Computed values

InGaAl6As8 (P1)
functional: DFT-PBEsol
cell volume per atom: 23.5 Å³ per atom

Fe2SeTe (Pmmn)
functional: DFT-PBEsol
DOS within ~0.2 eV of E_F: 0.990 states/eV per atom
DOS spin polarization near E_F: -22.53 %
largest single-site spin moment (m_max): 1.612 μB

rock-salt MgS, (001)-oriented surface, 15.5 Å thick film
functional: DFT-PBEsol
ionization energy: 5.48 eV

CaCl2-type CaBr2 (Pnnm), (001) surface, 4.3 Å film
functional: PBE+D3(BJ)
ionization energy: 7.25 eV

VSe2 (P-3m1), nanosheet, number of layers: 1
functional: rev-vdW-DF2
remark: not the ground state
DOS within ~0.2 eV of E_F: 0.657 states/eV per atom
DOS spin polarization near E_F: -14.29 %
largest single-site spin moment (m_max): 0.418 μB

Ta2O5 (Pmmn)
functional: DFT-PBEsol
unit-cell edge length a: 3.845 angstrom
length of lattice vector b: 13.02 angstrom
unit-cell edge length c: 3.865 angstrom
density: 7.585 g/cc
average nearest-neighbor distance: 1.935 angstrom
minimum nearest-neighbour distance: 1.903 angstrom
experiment: Ta2O5 (rhombic): density = 8.2 g/cm³

CsCl-type CoFe, (110)-oriented surface, 10.0 Å thick film
functional: DFT-PBEsol
DOS within ~0.2 eV of E_F: 0.686 states/eV per atom
DOS spin polarization near E_F: -54.72 %
largest single-site spin moment (m_max): 2.879 μB

BaSeS (Cc), (010)-oriented surface, 9.8 Å thick film
functional: HSE06@PBE
conduction band minimum below the vacuum level: 2.79 eV

TiSiC2 (P3m1), phosphorus substituting for carbon (P_C) (site 6 of 6), site fraction 1/24
functional: MACE-MPA-0 (machine-learned potential)
substitution energy E_sub: 0.30 eV

GeSi2N4 (Cc), neutral silicon vacancy (V_Si) (site 1 of 2), 28-atom supercell
functional: DFT-r2SCAN
total spin magnetic moment of the cell: 4 μB
largest single-site spin moment (m_max): 0.528 μB

InGa4YN6 (P3m1), O substituting for N (site 3 of 6), 1 in 18
functional: MACE-MPA-0+D3(BJ) (machine-learned potential)
substitution energy E_sub: -2.01 eV

Na2CoRuO4 (C2/m), (010)-oriented surface, 6.1 Å thick film
functional: DFT-PBEsol
work function φ: 3.17 eV

HfZrTi2Si4 (Pm)
functional: PET-OMat-S (machine-learned potential)
bulk modulus K: 145 GPa

spinel ZnGa2O4, aluminum substituting for zinc (Al_Zn), site fraction 1/4
functional: DFT-PBE
calculated widest band gap in the vicinity of the Fermi level: 2.416 eV
calculated electronic gap between occupied and empty levels: 0.000 eV

AlIn5PNAs3Sb (P1)
functional: DFT-PBE
cell volume per atom: 26.3 Å³ per atom

PtNiCu2 (Cm), (010)-oriented surface, 5.3 Å thick film
functional: PET-OMat-S (machine-learned potential)
surface energy per unit area: 1.90 J m-2

Si5C3SnGe (Cm)
functional: MACE-MPA-0 (machine-learned potential)
heat of formation: 0.16 eV/atom

YTiAl2O6 (R3)
functional: DFT (LDA)
calculated widest band gap in the vicinity of the Fermi level: 3.336 eV
calculated electronic gap between occupied and empty levels: 0.029 eV

In2GaAlN4 (Pm), neutral aluminum-on-gallium antisite (Al_Ga), 32-atom supercell, referenced to the pure elements
functional: DFT-PBE
formation enthalpy: -1.83 eV

Mg6TeSe5 (P31m)
functional: DFT-PBEsol
m_h* (harmonic average over directions): 0.542 m₀
arithmetic mean of the Voigt and Reuss shear moduli: 13.85 GPa
Hill Young's modulus E_H: 37.75 GPa
highest phonon frequency at q = 0 for the cell used in the calculation: 292.8 1/cm
mixing energy relative to MgTe and MgSe in the P63mc structure: 5.564 meV/atom
VRH Poisson's ratio: 0.362

PtCu2Al2 (C2/m), (001) surface, 17.8 Å film
functional: DFT-r2SCAN
work function φ: 3.76 eV

HfTi2N3 (Immm)
functional: DFT-PBE
remark: doubtful: it includes the strain energy of another functional's geometry
mixing energy relative to HfN and TiN in the Fm-3m structure: 8.113 meV/atom

MoRu2Ir2Al4 (P3m1), neutral aluminum vacancy (V_Al) (next to 1 Ir, 3 Mo and 6 Ru), 36-atom supercell, referenced to the pure elements
functional: PET-MAD-S 1.6 (machine-learned potential)
formation enthalpy: 1.30 eV

diamond-cubic Ge (Fd-3m), (111) surface, 16.4 Å film, hydrogen-capped
functional: DFT-PBEsol
conduction band minimum below the vacuum level: 4.08 eV